{"compound": "4H-silicon carbide", "system": "F–Sc complex (Fᵢ–Sc_Si), 4H polytype, charge -1, spin 1/2, on the quasi-cubic site of Si, about C1 symmetry, nucleus: Si with 4 C at 1.87 to 1.89 Å, 4.38 Å from the atom with the most spin", "method": "DD-PBE0 on HSE06 geometries", "remark": "this charge is never the stable one", "local spin population from Voronoi analysis [electrons]": 0.018}
{"compound": "ordered Hf₀.₅Zr₀.₅O₂", "space_group": "Pc, #7", "system": "W–Sr complex (W_Hf–Sr_Hf), polar orthorhombic phase, Hf and Zr in alternate (001) planes, charge +1, spin 1/2, about C1 symmetry, nucleus: Hf with 7 O at 2.03 to 2.27 Å, 2.08 Å from the atom with the most spin", "method": "PBEsol on HSE06 geometries", "remark": "this charge is never the stable one", "local spin population from Voronoi analysis [electrons]": -0.009}
{"compound": "monoclinic hafnia", "space_group": "P2₁/c, #14", "system": "Sn–S complex (Sn_Hf–S_O), charge +1, spin 1/2, on the O site with 3 Hf at a mean 2.08 Å, about C1 symmetry, nucleus: Hf with 7 O at 2.05 to 2.31 Å and 1 S at 2.88 Å, 2.88 Å from the atom with the most spin", "method": "PBEsol on HSE06 geometries", "remark": "this charge is never the stable one", "local spin population from Voronoi analysis [electrons]": -0.006}
{"compound": "hexagonal lanthana", "system": "H–Hf complex (Hᵢ–Hf_La), charge -1, spin 1/2, about Cs symmetry, nucleus: La with 7 O at 2.39 to 2.93 Å, with the most spin, mean of 2 alike", "method": "r2SCAN on HSE06 geometries", "remark": "a lower, rearranged state exists; the cell is far too small for this state", "local spin population from Voronoi analysis [electrons]": 0.118}
{"compound": "rutile SnO2", "space_group": "P42/mnm", "system": "Ga on Sn's site next to Nb on Sn's site, charge +1, spin 1/2, about Cs symmetry, nucleus: Sn with 6 O at 2.05 to 2.09 Å, 4.72 Å from the atom with the most spin, mean of 2 alike", "method": "DD-PBE0 on HSE06 geometries", "local spin population from Voronoi analysis [electrons]": 0.000}
{"compound": "silicon-I", "system": "Mn–Au complex (Mnᵢ–Au_Si), charge -1, spin 5/2, about C3v symmetry, nucleus: Si with 4 Si at 2.32 to 2.44 Å and 1 Mn at 2.50 Å, 2.5 Å from the atom with the most spin, mean of 3 alike", "method": "r2SCAN on HSE06 geometries", "remark": "sensitive to the k-mesh", "local spin population from Voronoi analysis [electrons]": 0.077}
{"compound": "cubic yttria", "system": "Zr–F complex (Zr_Y–F_O), charge -1, spin 1/2, on the Y site with 6 O at a mean 2.28 Å, about C1 symmetry, nucleus: Y with 6 O at 2.23 to 2.36 Å, 3.76 Å from the atom with the most spin", "method": "r2SCAN on HSE06 geometries", "local spin population from Voronoi analysis [electrons]": 0.115}
{"compound": "carbon", "space_group": "Fd-3m, #227", "system": "substitutional Na atom, charge -2, spin 1/2, about C3v symmetry, nucleus: C with 4 C at 1.54 to 1.56 Å, 3.83 Å from the atom with the most spin, mean of 3 alike", "method": "r2SCAN on HSE06 geometries", "local spin population from Voronoi analysis [electrons]": 0.003}
{"compound": "hafnon (hafnium orthosilicate)", "system": "H–La complex (Hᵢ–La_Hf), charge +2, spin 1, about C1 symmetry, nucleus: O with 1 Si at 1.66 Å and 2 Hf at 2.20 to 2.31 Å, 7.76 Å from the atom with the most spin", "method": "r2SCAN on HSE06 geometries", "remark": "the defect's images may have set the spin's place", "local spin population from Voronoi analysis [electrons]": 0.372}
{"compound": "zinc-blende SiGe", "space_group": "F-43m", "system": "Cd on Si's site, an ordered alloy, charge -1, spin 1/2, about Cs symmetry, nucleus: Cd with 4 Ge at 2.51 to 2.63 Å, part of the defect, 2.63 Å from the atom with the most spin", "method": "hybrid DFT (HSE06)", "remark": "sensitive to the k-mesh", "local spin population from Voronoi analysis [electrons]": 0.106, "s contribution to the site's PAW-sphere spin magnetisation [electrons]": -0.003, "atomic p spin population ρ_p (PAW sphere) [electrons]": 0.056, "d-projected spin magnetization within the atom's PAW sphere [electrons]": 0.013, "f-projected spin magnetization within the atom's PAW sphere [electrons]": 0.001}
{"compound": "tetragonal SrTiO3", "space_group": "I4/mcm", "system": "Ru on Ti's site, charge 0, spin 1, about C1 symmetry, nucleus: Sr with 12 O at 2.65 to 2.87 Å, 3.39 Å from the atom with the most spin", "method": "PBEsol on HSE06 geometries", "remark": "some of the distortion may be the host's own", "local spin population from Voronoi analysis [electrons]": 0.003}
{"compound": "α-quartz silicon dioxide", "system": "Zr–S complex (Zr_Si–S_O), charge +3, spin 1/2, about C1 symmetry, nucleus: S with 1 O at 1.58 Å and 1 Si at 2.34 Å, part of the defect and with the most spin", "method": "PBEsol on HSE06 geometries", "local spin population from Voronoi analysis [electrons]": 0.665}
{"compound": "germanium-I", "system": "In–vacancy pair (V_Ge–In_Ge), at the measured lattice, charge 0, spin 1/2, about C2h symmetry, nucleus: In with 6 Ge at 2.87 to 2.90 Å, part of the defect, 2.87 Å from the atom with the most spin", "method": "r2SCAN on HSE06 geometries", "remark": "probably depends on the cell's size; sensitive to the k-mesh", "local spin population from Voronoi analysis [electrons]": -0.001}
{"compound": "wurtzite AlN", "space_group": "P63mc", "system": "Si on Al's site next to interstitial N, charge +1, spin 1/2, about Cs symmetry, nucleus: Si with 4 N at 1.70 to 1.76 Å, part of the defect, 1.7 Å from the atom with the most spin", "method": "r2SCAN on HSE06 geometries", "local spin population from Voronoi analysis [electrons]": 0.012}
{"compound": "monoclinic ZrO2", "space_group": "P21/c", "system": "Cl on O's site next to interstitial H, charge +1, spin 1/2, on the O site with 3 Zr at a mean 2.09 Å, about C1 symmetry, nucleus: Zr with 7 O at 2.05 to 2.29 Å, 3.17 Å from the atom with the most spin", "method": "hybrid DFT (HSE06)", "remark": "this charge is never the stable one", "local spin population from Voronoi analysis [electrons]": 0.126, "s contribution to the site's PAW-sphere spin magnetisation [electrons]": 0.008, "atomic p spin population ρ_p (PAW sphere) [electrons]": 0.001, "d-projected spin magnetization within the atom's PAW sphere [electrons]": 0.089, "f-projected spin magnetization within the atom's PAW sphere [electrons]": 0.001}
{"compound": "zircon (ZrSiO₄)", "system": "H–H complex (Hᵢ–Hᵢ), charge -1, spin 1/2, about C1 symmetry, nucleus: Si with 4 O at 1.61 to 1.64 Å, 3.69 Å from the atom with the most spin", "method": "r2SCAN on HSE06 geometries", "remark": "this charge is never the stable one", "local spin population from Voronoi analysis [electrons]": 0.004}
{"compound": "zinc-blende GaP", "space_group": "F-43m", "system": "Si on Ga's site next to Te on P's site, charge +1, spin 1/2, about C3v symmetry, nucleus: P with 1 Si at 2.24 Å and 3 Ga at 2.37 to 2.39 Å, 2.24 Å from the atom with the most spin, mean of 3 alike", "method": "hybrid DFT (HSE06)", "remark": "this charge is never the stable one", "local spin population from Voronoi analysis [electrons]": 0.044, "s contribution to the site's PAW-sphere spin magnetisation [electrons]": 0.009, "atomic p spin population ρ_p (PAW sphere) [electrons]": 0.006, "d-projected spin magnetization within the atom's PAW sphere [electrons]": 0.007}
{"compound": "wurtzite GaN", "space_group": "P63mc", "system": "Mo on Ga's site, charge +1, spin 1, about C3v symmetry, nucleus: Mo with 4 N at 1.97 to 2.02 Å, part of the defect and with the most spin", "method": "DD-PBE0 on HSE06 geometries", "local spin population from Voronoi analysis [electrons]": 1.544}
{"compound": "rutile titania", "system": "substitutional Cr on the Ti site, charge +1, spin 1/2, about C1 symmetry, nucleus: Ti with 6 O at 1.92 to 2.00 Å, 2.96 Å from the atom with the most spin", "method": "DD-PBE0 on HSE06 geometries", "local spin population from Voronoi analysis [electrons]": 0.006}